{"formula": "MgTi2O10P2", "sg": "P21/c", "xc": "r2SCAN", "elastic stiffness C46 [GPa]": 4.6}
{"formula": "IrTiSe4", "sg": "C2/m", "xc": "r2SCAN+rVV10", "elastic stiffness C44 [GPa]": 12.8, "elastic stiffness C55 [GPa]": 16.3, "elastic stiffness C66 [GPa]": 19.4, "elastic stiffness C15 [GPa]": -5.0, "elastic stiffness C25 [GPa]": -2.0, "elastic stiffness C35 [GPa]": -21.2}